First-principles data

When a surface Hf atom (bonded to 6 O, and to F of the adsorbate; 1.6 Å below the adsorbate-free surface's top heavy atom) beside intact adsorbed CF2 on hydroxylated monoclinic HfO2(-111), with 2.3 terminal OH and 2.3 bridging OH per nm² (coverage 0.76 per nm²) is calculated with r²SCAN on r²SCAN+rVV10 geometries (remark: at best metastable, as a reacted form is lower; a bond of the surface opens), the Q_Bader of Hf (ground state) is 2.67 e and the Hf Bader charge (core-hole state, incl. hole charge) is 2.80 e.